Within r2SCAN+D3(BJ)-ATM, Sc2S (P6_3mc) is found to have a DOS near EF (about ±0.4 eV) of 0.904 states/eV per atom.

Within r2SCAN meta-GGA, neutral Au(i) in Au5Ag7 (Pmm2) (36-atom host supercell) (remark: doubtful) is found to have a DOS near EF (about ±0.4 eV) of 0.244 states/eV per atom.